Simulation summary

Crystal	Symmetry	System	Theory	Computed gap between filled and empty levels [eV]
Ga₆P₄AsSb	P3m1	tellurium-on-phosphorus substitution (Te_{P}) (site 4 of 4), on 1 of 16 sublattice sites	r2SCAN+D3(BJ)	0.000